* monoclinic PdGeS3 (C2/m), Pt_Pd defect, 25% Pt doping: r2SCAN+rVV10 lattice constant a 14.21 Å, lattice constant b 3.468 Å, lattice constant c 9.122 Å, mean distance from the doped site to its 4 nearest neighbours 2.327 Å, change in volume per atom 0.154 %
* tetragonal Ni2CuIn intermetallic (I-4m2), V_In (q = 0) defect, 32-atom cell, chemical potentials of the pure elements: OFR2 (remark: doubtful: it includes the strain energy of another functional's geometry) formation energy 2.35 eV
* tetragonal Be2SnSiP4 (I-4), In_Si defect, substitution level 1/5: AM05 calculated widest gap near the Fermi level 0.901 eV, calculated gap between filled and empty levels 0.000 eV
* ZrAgAl (P-62m), (10-10) surface, 17.6 Å film: r²SCAN surface energy 1.88 J/m2
* orthorhombic potassium copper sulfide (KCuS) (Pnma), Ni_Cu defect, substitution level 1/8: r2SCAN+rVV10 net spin moment of the cell 1 μB, largest spin moment on one atom 0.886 μB
* triclinic hafnium titanium carbide (Hf5Ti2C7) (P-1), C_i (q = 0) defect, calculated in a cell of 42 atoms: r²SCAN density of states within about 0.4 eV of the Fermi level 0.148 states/eV per atom
* rhombohedral Ba3CaSr4Cd8 intermetallic (R3m): HSE06 density of states within about 0.4 eV of the Fermi level 0.741 states/eV per atom, energy of mixing from BaSrCd2 and CaSrCd2 in the R3m structure 3.737 meV/atom
* monoclinic tantalum vanadium carbide (TaV5C6) (C2/m), (010) surface, 8.9 Å thick film: GGA-PBEsol density of states within about 0.2 eV of the Fermi level 0.509 states/eV per atom